Simulation summary

1. Nb11Mo in Cmmm: PET-OMat-S (machine-learned potential) formation energy -0.01 eV per atom
2. Ge3In2Te6 in R-3m, rhombohedral: r²SCAN+rVV10 formation energy -0.18 eV per atom
3. β-MoGe2: RPA@r²SCAN formation energy -0.15 eV per atom
4. Cu3MnSe2S2 in Cmm2, orthorhombic: BEEF-vdW (remark: doubtful: it includes the strain energy of another functional's geometry) formation energy -0.34 eV per atom
5. Hf5S4 in I4/m, tetragonal: PBEsol+SOC (remark: doubtful: it includes the strain energy of another functional's geometry) formation energy -1.22 eV per atom
6. CaInI3 in P2_1/m, monoclinic: r²SCAN+rVV10 formation energy -1.52 eV per atom
7. AgZnTaO4 in I-4, tetragonal: RPA@r²SCAN formation energy -1.89 eV per atom
8. Sc4SiGe3 in Cm: HSE06 formation energy -0.90 eV per atom
9. MoRhCoCu in F-43m, cubic: HSE06 (remark: not the ground state) formation energy 0.04 eV per atom
10. Nb3GaN in Cmcm: HSE06 formation energy -0.82 eV per atom
11. Ti5Nb4Ir in P4/mmm, tetragonal: r2SCAN formation energy -0.15 eV per atom
12. SrAg2CuF8 in I-4: r2SCAN formation energy -2.10 eV per atom
13. CsKReBr6 in F-43m, cubic: HSE06 (remark: not the ground state; doubtful: it includes the strain energy of another functional's geometry) formation energy -1.23 eV per atom
14. V2C in Pnma, orthorhombic: SevenNet-l3i5 (machine-learned potential) formation energy -0.54 eV per atom [experiment: V2C (phase not stated): formation enthalpy = -147.5 kJ/mol (298 K)]
15. Pb3Hg2S5 in C2/m, monoclinic: HSE06 formation energy -0.33 eV per atom
16. Li3AsSe4 in P-43m, cubic: PBEsol formation energy -0.62 eV per atom
17. Y2PbSi in Amm2, orthorhombic: HSE06 (remark: doubtful: it includes the strain energy of another functional's geometry) formation energy -0.70 eV per atom
18. Mg2Cd5ZnO8 in P4mm, tetragonal: LDA (remark: doubtful: it includes the strain energy of another functional's geometry) formation energy -1.46 eV per atom
19. TiSn3Se8 in P-3m1: r²SCAN+rVV10 (remark: doubtful: it includes the strain energy of another functional's geometry) formation energy -0.63 eV per atom
20. Sn2HfH8 in C2/m: rev-vdW-DF2 formation energy 0.21 eV per atom
21. SnGe5SeTe5 in Cm, monoclinic: TPSS (remark: doubtful: it includes the strain energy of another functional's geometry) formation energy -0.17 eV per atom
22. Au2MnGeSe4 in I-42m, tetragonal: PET-OMat-S (machine-learned potential) formation energy -0.15 eV per atom
23. InGaAsSb in P4/mmm, tetragonal: optB88-vdW formation energy 0.02 eV per atom
24. TaCoAl in P-62m, hexagonal: LDA (remark: doubtful: it includes the strain energy of another functional's geometry) formation energy -0.42 eV per atom
25. Pd5As in C2/m, monoclinic: MACE-MPA-0 (machine-learned potential) formation energy -0.27 eV per atom
26. CaPbSeS in P4mm: PBEsol formation energy -1.32 eV per atom
27. Na3Zn in Fm-3m: PET-OMAD-S (machine-learned potential) formation energy 0.12 eV per atom
28. Cu3In in Fm-3m, cubic: HSE06 formation energy -0.04 eV per atom
29. Mg3As2O8 in Cmce: WC (remark: doubtful: it includes the strain energy of another functional's geometry) formation energy -1.95 eV per atom [experiment: Mg3As2O8 (phase not stated): formation enthalpy = -3092.8 kJ/mol (298 K)]
30. In4BiTe3 in I4/mmm, tetragonal: HSE06 (remark: doubtful: it includes the strain energy of another functional's geometry) formation energy -0.27 eV per atom
31. YNbSe4 in C2/c, monoclinic: r2SCAN formation energy -1.31 eV per atom
32. LaPd2GeSb in P4/nmm, tetragonal: vdW-DF3-opt1 formation energy -0.90 eV per atom